formula & symmetry & case & functional & ΔE_sub [eV] \\
\hline
RuPt & No. 129 & Al_Pt center, 1/16 substitution & r2SCAN+rVV10 & -1.61 \\